{"compound": "MgPbO2 (magnesium lead oxide)", "space_group": "P4mm", "method": "DFT-LDA", "hole effective mass mh* harmonically averaged over directions [mₑ]": 1.463}